Calculated properties

When a shorted FeCAP made of (001)-oriented Pca21 Hf0.5Zr0.5O2 and (111)-oriented, vanadium-terminated VN electrodes (8 cation planes thick, ordered alloy, rock-salt VN strained to fit the film, abrupt single-domain model, polarization counted from cubic fluorite, polarized from bottom to top, with one O moved from the film's outermost layer into the electrode at the bottom interface, one per 79 Å², neutral cell) is calculated with r2SCAN+rVV10 (remark: this method missed its lab check; an electrode reconstructed; the defect may be spread over several sites), the energy change on moving that oxygen atom into the electrode is 0.81 eV. When a shorted capacitor of polar (Pca21) HfO2 (001) between Ir(110) electrodes (8 cation planes thick, fcc Ir strained to fit the film, abrupt single-domain model, polarization counted from cubic fluorite, polarized from bottom to top, with one O moved from the film's outermost layer into the electrode at the bottom interface, one per 79 Å², neutral cell) is calculated with RPBE on r2SCAN+rVV10 geometries (remark: the same calculation in r2SCAN+rVV10 missed its lab check), the energy change on moving that oxygen atom into the electrode is 4.53 eV. We ran PBEsol on r2SCAN+rVV10 geometries on a RuAl(110)/Pca2_1-HfO2(001)/RuAl(110) heterostructure under short-circuit boundary conditions (8 cation planes thick, CsCl-type RuAl strained to fit the film, abrupt single-domain model, polarization counted from cubic fluorite, polarized from bottom to top, with one O moved from the film's outermost layer into the electrode at the bottom interface, one per 79 Å², neutral cell) (remark: the same calculation in r2SCAN+rVV10 missed its lab check) and found that its energy change on moving that oxygen atom into the electrode is 2.24 eV. We ran PBEsol on r2SCAN+rVV10 geometries on a shorted FeCAP made of (001)-oriented Pca21 ZrO2 and (100)-oriented, oxygen-terminated RuO2 electrodes (8 cation planes thick, rutile RuO2 strained to fit the film, abrupt single-domain model, polarization counted from cubic fluorite, polarized from bottom to top, with one O moved from the film's outermost layer into the electrode at the bottom interface, one per 80 Å², neutral cell) (remark: the same calculation in r2SCAN+rVV10 missed its lab check; an electrode reconstructed; an energy is sensitive to spin; includes a change in the film far from the defect; the film's middle turned into the tetragonal phase) and found that its energy change on moving that oxygen atom into the electrode is 4.61 eV.